formula, symmetry, method, result
ordered ZnZr0.5Ti0.5N2, Pmc21, r2SCAN, rigidity modulus 53 GPa; Young's modulus of elasticity 143 GPa
SrLaZrTaO4N2, Pc, HSE06, calculated lowest direct bandgap 2.62 eV; calculated E_gap with SO coupling 2.58 eV; ρ 7.27 g/cm³; E_compound − E_competing phases 21 meV/atom
Sc4O3N, R-3m, anisotropic Eliashberg theory in r2SCAN, "T_c (anisotropic Eliashberg, r2SCAN) 8.8 K"
SnB2O5, P21/c, HSE06, calculated lowest direct bandgap 3.92 eV; ρ 5.43 g/cm³; E_compound − E_competing phases 91 meV/atom